Simulation summary

At the PBEsol on rescaled r2SCAN geometries level, C hopping between interstitial positions in MoN (molybdenum mononitride) (space group Pnma) (stable configuration: substitutional C on the N sublattice plus the ejected N atom) (remark: not checked against measurements; a lower path may have been missed; reaching this path from the most stable site may cost more) shows an activation energy for migration in the (100) plane neglecting zero-point energy of 3.39 eV and a ZPE-corrected (100) in-plane migration barrier (ZPE from r2SCAN) of 3.37 eV.